First-principles data

Within r²SCAN+rVV10 on rescaled rev-vdW-DF2 geometries, O at a subsurface interstitial site of Cu(100) (1.7 O atoms/nm², lowest-energy site 2.15–4.3 Å below the surface) (remark: the same calculation in rev-vdW-DF2 missed its lab check on pure metals) is found to have an absorption energy E_abs (O from gaseous H₂O minus H₂, negative values exothermic) of 2.38 eV and an energy relative to the O adatom of 2.29 eV.